Calculated properties

* monoclinic HfO2 [P2_1/c], F–H complex (F_O–H_i), 3-fold Hf-coordinated O site, mean distance 2.08 Å, total magnetic moment 0 μB for q = 0 and 1 μB for q = -1: HSE06 (remark: one charge is never the lowest (negative U); the host also self-traps holes; such energies were too low in their lab check) vertical emission energy for radiative capture of a hole by the defect in charge state -1 4.63 eV
* β-Si3N4, Mg–vacancy complex (Mg_Si–V_N), 3-fold Si-coordinated N site, mean distance 1.73 Å, total magnetic moment 0 μB for q = -1 and 1 μB for q = -2: DD-r2SCAN (remark: such values missed their lab check) vertical photoluminescence energy for electron capture at charge -1 1.06 eV, E_abs for electron photoemission to the conduction band from q = -2 (vertical) 3.10 eV, vertical emission energy for radiative capture of a hole by the defect in charge state -2 3.85 eV, vertical photoionization energy for hole emission from charge state -1 5.90 eV